[PBEsol] ScZr2PdCu2Al3 in Amm2: ρ(300 K) = 51.2 μΩ-cm
[PET-OMAD-S (machine-learned potential)] MgCdTe2 in I-42d: volume = 33.8 Å³ per atom
[r²SCAN] tetragonal Ga2SiSe in I-42d, +1% (100) biaxial strain, out-of-plane dimension fixed (remark: without LO-TO splitting): top zone-centre optical mode = 404 cm^-1
[GW (G₀W₀@HSE06)] rhombohedral disodium disulfide in R3m, cell parameters taken from NaSe: calculated minimum direct band gap = 3.521 eV
[PBEsol] orthorhombic ordered Mg0.75Hg0.25S in Cmmm: formation energy = -1.09 eV atom⁻¹
[HSE06] rhombohedral MgCd2Zn3O6 in R3: formation energy = -1.53 eV atom⁻¹
[PET-OMat-S (machine-learned potential)] tetragonal Sr3Cr2O6 in I4/mmm (remark: without LO-TO splitting): top zone-centre optical mode = 655 cm^-1
[PBEsol] orthorhombic HfTaTi2N4 in Pmmm: formation energy = -1.70 eV atom⁻¹